{"formula": "chlorine impurity at a Σ13 (431)/[-111] symmetric tilt grain boundary in face-centered cubic copper", "case": "taking the place of copper atoms, 1.02 solute atoms per square nanometre", "xc": "r2SCAN", "shortest Cl-Cu distance [Å]": 2.29, "Bader charge of the Cl solute [e]": -0.62, "expansion normal to the boundary, relative to the clean one [Å]": 0.08}